Computed values

We ran r²SCAN on RuTaBa2O6 (P4/mmm) and found that its lattice parameter a is 4.070 Å, its c is 8.112 Å, its ρ is 8.066 g/cm³, its average nearest-neighbor distance ⟨dNN⟩ is 2.156 Å, its shortest Ta–neighbor distance in the first coordination shell is 1.957 Å and its maximum first-shell bond length around tantalum is 2.035 Å.